Task: estimate the r2SCAN result for Zr5In3Ga (P63/mcm).
Answer: Zr 4d electron count per atom (filled states) 3.0, DOS-weighted average of E − E_F over occupied Zr 4d states -1.40 eV, In 5s electron count per atom (filled states) 1.1, DOS-weighted average of E − E_F over occupied In 5s states -5.68 eV, In 5p electron count per atom (filled states) 2.4 and DOS-weighted average of E − E_F over occupied In 5p states -1.85 eV

Task: estimate the r²SCAN+rVV10 result for AgAlP2S6 (C2).
Answer: Ag 4d electron count per atom (filled states) 9.9, occupied Ag 4d band center relative to the valence band maximum -2.98 eV, Al 3p electron count per atom (filled states) 1.7, P 3p electron count per atom (filled states) 2.9, S 3p electron count per atom (filled states) 4.5 and occupied S 3p band center relative to the valence band maximum -3.28 eV

Q: What does r2SCAN give for Au3Ir2Zr3 (P-62m)?
A: The Zr 4d electron count per atom (filled states) is 3.0, the DOS-weighted average of E − E_F over occupied Zr 4d states is -2.96 eV, the Ir 5d electron count per atom (filled states) is 8.0, the DOS-weighted average of E − E_F over occupied Ir 5d states is -3.18 eV, the Au 5d electron count per atom (filled states) is 9.6 and the DOS-weighted average of E − E_F over occupied Au 5d states is -4.88 eV.

Task: estimate the r2SCAN result for B2BaO6Te (R-3).
Answer: Te 5p electron count per atom (filled states) 1.7, occupied Te 5p band center relative to the valence band maximum -6.55 eV, O 2p electron count per atom (filled states) 5.0 and occupied O 2p band center relative to the valence band maximum -3.89 eV

Task: estimate the r²SCAN+rVV10 result for As4Eu3Ga2 (C2/c).
Answer: As 4s electron count per atom (filled states) 1.4, DOS-weighted average of E − E_F over occupied As 4s states -11.37 eV, As 4p electron count per atom (filled states) 3.7 and DOS-weighted average of E − E_F over occupied As 4p states -3.19 eV

Q: What does r²SCAN+rVV10 give for BaCl10Eu2Sr2 (I4/mmm)?
A: The Ba 5p electron count per atom (filled states) is 5.7, the occupied Ba 5p band center relative to the valence band maximum is -14.35 eV, the Eu 5d electron count per atom (filled states) is 0.8, the occupied Eu 5d band center relative to the valence band maximum is -5.76 eV, the Eu 4f electron count per atom (filled states) is 7.0 and the occupied Eu 4f band center relative to the valence band maximum is -0.11 eV.

Q: What does r2SCAN give for Bi2KO5Rb3 (Cm)?
A: The Rb 4p electron count per atom (filled states) is 6.0, the occupied Rb 4p band center relative to the valence band maximum is -9.87 eV, the K 3p electron count per atom (filled states) is 6.0, the occupied K 3p band center relative to the valence band maximum is -12.36 eV, the Bi 6s electron count per atom (filled states) is 1.4 and the occupied Bi 6s band center relative to the valence band maximum is -8.17 eV.

Task: estimate the r²SCAN+rVV10 result for Rb2S3Sn (P-1).
Answer: Rb 4p electron count per atom (filled states) 6.0, occupied Rb 4p band center relative to the valence band maximum -9.73 eV, Sn 5s electron count per atom (filled states) 1.1, occupied Sn 5s band center relative to the valence band maximum -7.72 eV, Sn 5p electron count per atom (filled states) 2.0 and S 3p electron count per atom (filled states) 4.9